Task: estimate the r2SCAN+rVV10 result for a shorted capacitor of polar (Pca21) Hf0.5Zr0.5O2 (001) between W(110) electrodes (8 cation planes thick, ordered alloy, bcc W strained to fit the film, abrupt single-domain model, polarization counted from cubic fluorite, with 1/2 O added and 1/2 H added for each outermost cation at its top interface, polarized away from the top interface, at the interface that the polarization points away from) (remark: not checked against measurements).
Answer: area-normalised count of contacts from film hydrogen to electrode tungsten 8.8 per nm², min. contact length (film H to electrode W) 1.81 Å, average H(film)–W(electrode) contact distance 1.93 Å, area-normalised count of contacts from film oxygen to electrode tungsten 24.0 per nm², min. contact length (film O to electrode W) 1.98 Å and average O(film)–W(electrode) contact distance 2.14 Å